Calculated properties

PBEsol gives BaZrAs2O8 (space group C2/m) a volume of 16.0 Å³ per atom.